First-principles data

211 MAX phase Zr2AlC by r²SCAN+SOC => average DOS within approximately ±0.2 eV of the Fermi level 0.314 states/eV per atom
Cs2In2Bi2S (space group I4/mmm, no. 139) by r2SCAN meta-GGA => average volume per atom 40.0 Å³ per atom
Ti2MoSiGe5 (space group C2, no. 5) by HSE06 hybrid DFT => enthalpy of formation -0.37 eV/atom
VTe3 (space group Cmcm, no. 63) by r²SCAN+D3(BJ) => enthalpy of formation -0.23 eV/atom